BLYP predicts that PbZnCd₂SSe₃ (space group Pm, No. 6) has a formation enthalpy of -0.69 eV atom⁻¹.